Computed values

## silicon (001)-2x1 passivated with hydrogen except at the sites involved, reaction C3H7* → H* + C3H6(g) (β-hydride elimination; the group's β H atom goes to the Si atom that bore the alkyl) at the two atoms of one dimer (Si-C3H7 and Si-H), 2.36 nm² cell
HSE06-D3(BJ)//r2SCAN+rVV10 with a CCSD(T) cluster correction results
remark: not checked against measurements
E(separated products) − E(initial state): 1.53 eV
ΔE to the adsorbed products (before desorption): 1.31 eV
energy cost of releasing the product molecule from the surface into the gas phase: 0.22 eV

## formation of SiH₃* and H* from SiH₄* on the Ni/Si-terminated NiSi(111) slab with CO preadsorbed at a surface density of 8.6 nm⁻², 1.16 nm² cell
RPBE//rev-vdW-DF2 results
remark: not checked against measurements; the surface itself rearranges; the layer rearranges into a higher form than its reference, and a lower one may exist
energy of reaction with all species adsorbed separately: -0.39 eV